Calculated properties

At the DFT-PBEsol level, PtPd3Ni2Si3 (space group Amm2) shows an a-axis length of 3.521 Å, a lattice parameter b of 10.57 Å, a c of 6.276 Å, a mass per unit volume of 10.18 g/cm³, a mean distance to the closest neighbouring atom of 2.357 Å and a distance from nickel to the closest atom in its first coordination shell of 2.302 Å. According to DFT-PBE, ordered In0.5Ga0.5Se0.25Te0.75 (space group No. 42) (+1.2% biaxial strain in the (001) plane) has an a-axis length of 6.794 Å, a lattice parameter b of 12.11 Å, a mass per unit volume of 5.599 g/cm³, a mean distance to the closest neighbouring atom of 2.784 Å, a distance from gallium to the closest atom in its first coordination shell of 2.469 Å and a longest center-to-vertex distance in the Ga coordination polyhedron of 2.690 Å.